Calculated properties

r2SCAN+rVV10 gives the α-antimony(III) telluride (0001) surface (top layer Te, then Sb) a perpendicular relaxation of the outermost tellurium atoms away from the slab's central plane of 0.00 angstrom.
r2SCAN+rVV10 with HSE06 band edges predicts that Zn on Ga's site in MgGa2Se2S2 in R-3m (in the growth that favours it most) has a formation energy in the +1 charge state with the Fermi level at the valence band maximum of 0.34 eV, a formation energy in the 0 charge state with the Fermi level at the valence band maximum of 0.84 eV and a formation energy in the -1 charge state with the Fermi level at the valence band maximum of 1.50 eV.
r2SCAN with HSE06 band edges gives a Sr-for-Ag substitution (Sr_Ag) in AgTaO3 (silver tantalate) in #167 (remark: further charges may be stable) a transition level ε(+/0) measured from the VBM of 3.37 eV and a transition level ε(+/0) measured down from the CBM of 0.00 eV.
DFT-HSE06 predicts that the vacancy–H complex (V_O–H_i) in MgO (magnesia) in #225 (remark: the atom fills the vacancy; at or just beyond a band edge in HSE06) has a transition level ε(+/−) measured from the VBM of 6.53 eV and a transition level ε(+/−) measured down from the CBM of 0.01 eV.